{"compound": "Pca2₁ ZrO2 with 6.25% Ce on the cation sites", "system": "ε_biax = +1%, (001) film, one Zr30Ce2O64 SQS, monodomain, axes: 1 long, 3 along P (P = 0 in fluorite)", "method": "r²SCAN+rVV10", "frozen-ion piezoelectric stress coefficient e33 [C m⁻²]": 0.64, "e33^int [C m⁻²]": -2.71, "clamped-ion elastic stiffness C33 [GPa]": 408}
{"compound": "Sc-substituted polar orthorhombic ZrO2 with Sc on 6.25% of cation sites and 1.56% of the O sites vacant to compensate it", "system": "ε_biax = +3%, (111) film, one Zr30Sc2O63 SQS, monodomain, axes: 1 long, 3 along P (P = 0 in fluorite)", "method": "r²SCAN+rVV10", "remark": "the polar phase is strongly distorted", "frozen-ion piezoelectric stress coefficient e33 [C m⁻²]": 0.54, "e33^int [C m⁻²]": -2.57, "clamped-ion elastic stiffness C33 [GPa]": 411}
{"compound": "Zn-substituted polar orthorhombic ZrO2 with Zn on 3.12% of cation sites and 1.56% of the O sites vacant to compensate it", "system": "ε_biax = +2%, (111) film, one Zr31ZnO63 SQS, monodomain, axes: 1 long, 3 along P (P = 0 in fluorite)", "method": "r²SCAN+rVV10", "frozen-ion piezoelectric stress coefficient e33 [C m⁻²]": 0.60, "e33^int [C m⁻²]": -1.89, "clamped-ion elastic stiffness C33 [GPa]": 404}
{"compound": "AlN (wurtzite), Li content 8.33% and Ti content 16.7% of cation sites", "system": "0 GPa, Al36Ti8Li4N48 quasirandom supercell, single configuration, one polar domain", "method": "r²SCAN+rVV10", "frozen-ion piezoelectric stress coefficient e33 [C m⁻²]": -0.56, "e33^int [C m⁻²]": 2.54, "clamped-ion elastic stiffness C33 [GPa]": 418}
{"compound": "Mg/W co-substituted Pca2₁ ZrO2 (Mg on 3.12% of cation sites, W on 3.12% of cation sites)", "system": "fully relaxed, one Zr30MgWO64 special quasirandom structure (SQS), single-domain, x_1 along the long axis and x_3 along P, with P referenced to fluorite", "method": "r²SCAN+rVV10", "frozen-ion piezoelectric stress coefficient e33 [C m⁻²]": 0.65, "e33^int [C m⁻²]": -2.41, "clamped-ion elastic stiffness C33 [GPa]": 426}
{"compound": "V-doped polar orthorhombic (Pca2_1) ZrO2 with V on 12.5% of the cation sites and compensating vacancies on 3.12% of the cation sites", "system": "fully relaxed, one Zr27V4O64 special quasirandom structure (SQS), single-domain, x_1 along the long axis and x_3 along P, with P referenced to fluorite", "method": "r²SCAN+rVV10", "frozen-ion piezoelectric stress coefficient e33 [C m⁻²]": 0.53, "e33^int [C m⁻²]": -1.96, "clamped-ion elastic stiffness C33 [GPa]": 420}
{"compound": "Nd-substituted polar orthorhombic HfO2 with Nd on 6.25% of cation sites and 1.56% of the O sites vacant to compensate it", "system": "ε_biax = 0%, (111) film, one Hf30Nd2O63 SQS, monodomain, axes: 1 long, 3 along P (P = 0 in fluorite)", "method": "r²SCAN+rVV10", "frozen-ion piezoelectric stress coefficient e33 [C m⁻²]": 0.58, "e33^int [C m⁻²]": -2.02, "clamped-ion elastic stiffness C33 [GPa]": 439}
{"compound": "polar orthorhombic (Pca21) Hf0.5Zr0.5O2", "system": "(011) film at -3% biaxial strain, one quasi-random Hf16Zr16O64 cell, single domain, axis 1 the long one and 3 along the polarization as counted from fluorite", "method": "r²SCAN+rVV10", "frozen-ion piezoelectric stress coefficient e33 [C m⁻²]": 0.67, "e33^int [C m⁻²]": -2.51, "clamped-ion elastic stiffness C33 [GPa]": 475}
{"compound": "Ga-substituted polar orthorhombic Hf0.5Zr0.5O2 with Ga on 6.25% of cation sites and 1.56% of the O sites vacant to compensate it", "system": "ε_biax = +1%, (111) film, one Hf15Zr15Ga2O63 SQS, monodomain, axes: 1 long, 3 along P (P = 0 in fluorite)", "method": "r²SCAN+rVV10", "frozen-ion piezoelectric stress coefficient e33 [C m⁻²]": 0.57, "e33^int [C m⁻²]": -1.79, "clamped-ion elastic stiffness C33 [GPa]": 433}
{"compound": "polar orthorhombic (Pca21) ZrO2 with Ca on 3.12% of the cation sites and compensating vacancies on 1.56% of the O sites", "system": "(111) film at 0% biaxial strain, one quasi-random Zr31CaO63 cell, single domain, axis 1 the long one and 3 along the polarization as counted from fluorite", "method": "r²SCAN+rVV10", "frozen-ion piezoelectric stress coefficient e33 [C m⁻²]": 0.61, "e33^int [C m⁻²]": -2.10, "clamped-ion elastic stiffness C33 [GPa]": 415}
{"compound": "wurtzite Al0.75Sc0.25N with Be on 12.5% of the cation sites and compensating vacancies on 4.17% of the N sites", "system": "0 GPa, Al30Sc12Be6N46 quasirandom supercell, single configuration, one polar domain", "method": "r²SCAN+rVV10", "remark": "functionals disagree widely", "frozen-ion piezoelectric stress coefficient e33 [C m⁻²]": -0.43, "e33^int [C m⁻²]": 2.26}
{"compound": "wurtzite GaN doped with 25% B on the cation sites", "system": "0 GPa, Ga36B12N48 quasirandom supercell, single configuration, one polar domain", "method": "r²SCAN+rVV10", "frozen-ion piezoelectric stress coefficient e33 [C m⁻²]": -0.88, "e33^int [C m⁻²]": 0.87, "clamped-ion elastic stiffness C33 [GPa]": 523}
{"compound": "polar orthorhombic (Pca21) ZrO2", "system": "(001) film at 0% biaxial strain, single domain, axis 1 the long one and 3 along the polarization as counted from fluorite", "method": "r²SCAN+rVV10", "frozen-ion piezoelectric stress coefficient e33 [C m⁻²]": 0.66, "e33^int [C m⁻²]": -2.32, "clamped-ion elastic stiffness C33 [GPa]": 423}
{"compound": "Si-doped Pca21 HfO2, 12.5% of cation sites, with (100)-layered dopants occupying adjacent cation planes in sequence", "system": "cell and ions relaxed to zero stress, Hf28Si4O64 cell, single-domain state, 1 along the long axis, 3 along P measured from the fluorite phase", "method": "r²SCAN+rVV10", "frozen-ion piezoelectric stress coefficient e33 [C m⁻²]": 0.47, "e33^int [C m⁻²]": -1.70, "clamped-ion elastic stiffness C33 [GPa]": 462}
{"compound": "Sc-substituted polar orthorhombic HfO2 with Sc on 6.25% of cation sites and 1.56% of the O sites vacant to compensate it", "system": "ε_biax = +2%, (111) film, one Hf30Sc2O63 SQS, monodomain, axes: 1 long, 3 along P (P = 0 in fluorite)", "method": "r²SCAN+rVV10", "frozen-ion piezoelectric stress coefficient e33 [C m⁻²]": 0.57, "e33^int [C m⁻²]": -1.81, "clamped-ion elastic stiffness C33 [GPa]": 431}
{"compound": "wurtzite GaN doped with 16.7% Lu on the cation sites", "system": "(0001) film, 0% biaxial strain, one Ga40Lu8N48 SQS, single-domain", "method": "r²SCAN+rVV10", "frozen-ion piezoelectric stress coefficient e33 [C m⁻²]": -0.85, "e33^int [C m⁻²]": 2.11, "clamped-ion elastic stiffness C33 [GPa]": 401}